DFT results

[PBEsol] InCo₂Sb (space group C2/m), (100) slab, d_slab = 18.1 Å: surface energy γ = 1.42 J/m2
[PBEsol] MoRu (space group R-3m), (11-20) slab, d_slab = 8.3 Å: electronic DOS in a window of about ±0.2 eV centered on the Fermi energy = 1.059 states/eV per atom
[PET-MAD-S 1.6 (machine-learned potential)] B2 MgAg (space group Pm-3m): bulk modulus = 65 GPa [measured: bulk modulus 67.6 GPa (beta', single crystal, 150 K, from single-crystal elastic constants)]
[PBE] β-GaInO₃: CBM effective mass = 0.17 mₑ
[PBE] ordered Ba₀.₅Sr₀.₅O, slab cut parallel to the (11-20) plane, approximately 8 Å thick, {110} in cubic notation, with calcium replacing the outermost barium: electron affinity (EA) = 1.47 eV
[PBEsol] ordered In₀.₅Ga₀.₅N (space group P-4m2), neutral gallium self-interstitial, 32-atom supercell, elemental reference states: E_f = 5.14 eV
[SevenNet-0 (machine-learned potential)] AlGa₂In₂P₅ (space group Cm), neutral missing phosphorus atom (site 4 of 5), 30-atom supercell, elemental reference states: E_f = 1.37 eV
[PBEsol] WN (space group P63mc), (10-10) surface, 7.5 Å film: surface energy γ = 1.63 J/m2